{"formula": "PbGeP2", "sg": "P3m1", "case": "-2.4% biaxial strain in the (0001) plane", "xc": "PBE+D3(BJ)", "energy relative to the unstrained structure [meV/atom]": 11.01, "mean biaxial stress (tension positive) [GPa]": -2.671}
{"formula": "RuNiGe2", "sg": "P21/m", "case": "+2.4% biaxial strain in the (001) plane, other dimensions held", "xc": "PET-MAD-S 1.6 (machine-learned potential)", "energy relative to the unstrained structure [meV/atom]": 17.42, "mean biaxial stress (tension positive) [GPa]": 7.739}
{"formula": "Ba4ScSbTa2O12", "sg": "P4/mmm, tetragonal", "case": "uniaxially strained by +2% along [110], zero transverse strain", "xc": "SevenNet-0 (machine-learned potential)", "energy relative to the unstrained structure [meV/atom]": 4.223, "uniaxial stress (tension positive) [GPa]": 4.388}
{"formula": "tungsten sulfide WS2", "sg": "P6_3/mmc, hexagonal", "case": "-1% equibiaxial strain in (0001)", "xc": "PET-OMat-S+D3(BJ) (machine-learned potential)", "energy relative to the unstrained structure [meV/atom]": 3.053, "mean biaxial stress (tension positive) [GPa]": -2.833}
{"formula": "Ti2Nb2CN3", "sg": "Pmmm, orthorhombic", "case": "+2% (100) biaxial strain, out-of-plane dimension fixed", "xc": "DFT-PBEsol", "energy relative to the unstrained structure [meV/atom]": 16.88, "mean biaxial stress (tension positive) [GPa]": 13.56}
{"formula": "zirconium molybdenum sulfide ZrMoS4", "sg": "P-6m2, hexagonal", "case": "uniaxial strain ε = -0.75% along [11-20]", "xc": "PBE+D3(BJ)", "energy relative to the unstrained structure [meV/atom]": 0.421, "uniaxial stress (tension positive) [GPa]": -0.952}
{"formula": "ordered In0.875Al0.125N", "sg": "Pm, monoclinic", "case": "+1% equibiaxial strain in (001)", "xc": "PET-OMAD-S (machine-learned potential)", "energy relative to the unstrained structure [meV/atom]": 2.299, "mean biaxial stress (tension positive) [GPa]": 2.470}
{"formula": "K2TaNbO6", "sg": "Pm", "case": "-3% biaxial strain in the (001) plane", "xc": "DFT-PBEsol", "energy relative to the unstrained structure [meV/atom]": 26.21, "mean biaxial stress (tension positive) [GPa]": -10.89}
{"formula": "AuIn4 intermetallic", "sg": "Ccce, orthorhombic", "case": "+1% equibiaxial strain in (010)", "xc": "PET-MAD-S 1.6 (machine-learned potential)", "energy relative to the unstrained structure [meV/atom]": 0.788, "mean biaxial stress (tension positive) [GPa]": 0.488}
{"formula": "1T-HfS2", "sg": "P-3m1, trigonal", "case": "-3% equibiaxial strain in (0001)", "xc": "DFT (LDA)", "energy relative to the unstrained structure [meV/atom]": 22.20, "mean biaxial stress (tension positive) [GPa]": -6.058}
{"formula": "CdZn4S4Se", "sg": "R3m", "case": "-2.4% uniaxial strain along [11-20]", "xc": "Stillinger-Weber (force field)", "energy relative to the unstrained structure [meV/atom]": 3.308, "uniaxial stress (tension positive) [GPa]": -1.963}
{"formula": "tungsten tin oxide WSnO4", "sg": "Pnna, orthorhombic", "case": "+1% equibiaxial strain in (100)", "xc": "PET-OMAD-S (machine-learned potential)", "energy relative to the unstrained structure [meV/atom]": 1.362, "mean biaxial stress (tension positive) [GPa]": 1.620}
{"formula": "ordered NbS0.5Se1.5", "sg": "P-6m2, hexagonal", "case": "+1% equibiaxial strain in (0001)", "xc": "PBE+D3(BJ)", "energy relative to the unstrained structure [meV/atom]": 2.583, "mean biaxial stress (tension positive) [GPa]": 1.923}
{"formula": "ordered W0.25Mo0.75O3", "sg": "Pm, monoclinic", "case": "shear strain of +2.25% between the [100] and [001] directions", "xc": "rev-vdW-DF2", "energy relative to the unstrained structure [meV/atom]": 0.785, "shearing stress (τ) [GPa]": 0.858}
{"formula": "indium iodide InI", "case": "sheet, uniaxial strain of +1% in the sheet plane, transverse to the shortest primitive vector, no Poisson relaxation", "xc": "DFT-PBE", "energy relative to the unstrained structure [meV/atom]": 0.054, "σ2D (uniaxial, tensile positive) [N/m]": 0.138}
{"formula": "Ni6BSi2", "sg": "P-62m", "case": "+1.5% shear strain between [1-100] and [11-20]", "xc": "SevenNet-l3i5 (machine-learned potential)", "energy relative to the unstrained structure [meV/atom]": 0.462, "shearing stress (τ) [GPa]": 0.960}